First-principles data

crystal, space group, case, theory, remark, surface formation energy [J/m^2]
Mg3IrAu2, P4/mmm, "(110) surface, 6.6 Å film", r²SCAN, -, 1.28
Zr3CoGe2, Pnma, "(001) surface, 5.2 Å film", PET-OMat-S (machine-learned potential), -, 1.50
BaTa2O6 (010), #12, slab thickness = 7.8 Å, MACE-MPA-0 (machine-learned potential), -, 0.63
ordered Zr2.5Ti0.5Zn2 (110), #123, slab thickness = 6.9 Å, optB88-vdW, doubtful: it includes the strain energy of another functional's geometry, 1.72
MgZn2Al2, I4/mmm, "(100) surface, 5.8 Å film", DFT-LDA, doubtful: it includes the strain energy of another functional's geometry, 1.16
Ba3LaAg4 (110), #123, slab thickness = 11.1 Å, HISS, doubtful: it includes the strain energy of another functional's geometry, 0.46
Be2Zn3Se5 (11-20), #160, slab thickness = 7.7 Å, r2SCAN+SOC, doubtful: it includes the strain energy of another functional's geometry, 0.39
cubic NaO3Cl (001), -, slab thickness = 9.9 Å, HSE, -, 0.13
ordered Ba0.75Sr0.25 (11-20), #187, slab thickness = 6.4 Å, rev-vdW-DF2, doubtful: it includes the strain energy of another functional's geometry, 0.41
W8Mo (110), #139, slab thickness = 13.4 Å, r²SCAN, -, 3.53
TiMnRuSn, F-43m, "(110) surface, 4.3 Å film", DFT-LDA, doubtful: it includes the strain energy of another functional's geometry, 2.01
VTiSi4 (110), #22, slab thickness = 6.0 Å, GGA-PBEsol, -, 2.62